Compound, Symmetry, Case, Theory, Surface energy [J m-2]
(310) Sc5CN4 surface, I4/m, -, r2SCAN, 1.34
(100) Ba3SnS5 surface, Pnma, -, r2SCAN, 0.40
(301) CdBe4Te5 surface, C2, -, r2SCAN+rVV10, 0.49
SrY3Zn2Si2Sb2, R-3m, (10-17) surface, r2SCAN, 0.85
(101) Hf5Si4 surface, P41212, -, r2SCAN, 1.99
Ta4CN3, P63/mmc, (10-11) surface, PBEsol, 2.99
(101) KNa2Li6Sb3 surface, Immm, -, r2SCAN, 0.39
(001) HfGa2-type TiAl2 surface, -, -, r2SCAN, 1.72